At the r2SCAN level, a Ge-on-In substitution (4-fold site) in MgLa2Zn4In3 in C222 (substitution level 1/9) shows a unit cell dimension a of 6.335 angstrom, a lattice parameter b of 6.326 angstrom, a c lattice constant of 11.22 angstrom, a ⟨d⟩ from the doped site to its 4 NNs of 2.621 angstrom and a volume change per atom of -1.373 %.
According to HSE06, Cu7BiO12 in Im-3 has a N(E) within ~0.4 eV of EF of 0.236 states/eV per atom.